Simulation summary

According to DFT-HSE06, Sn substituting for In (11-fold site) in PdIn2 (C2/m, no. 12) (1 in 24) has a density of states within about 0.4 eV of the Fermi level of 0.309 states/eV per atom.